| Formula | Space group | Functional | DD-r²SCANH direct–fundamental gap difference E$_{g}$,dir − E$_{g}$ [eV] |
|---|---|---|---|
| BeAl2O4 | Fd-3m | DD-r²SCANH | 0.00 |